Computed values

| formula | symmetry | system | method | result |
|---|---|---|---|---|
| PuCl$_3$ (plutonium chloride) | P6$_3$/m | Ca$_{Pu}$ defect, 1 out of 6 | N12 | cell spin magnetic moment 24 μB; maximum local spin moment 4.819 μB |
| TaVCrC$_2$ (tantalum vanadium chromium carbide) | R3m | - | PBEsol | lowest zone-centre optic mode frequency (negative when imaginary) 128.7 cm⁻¹ |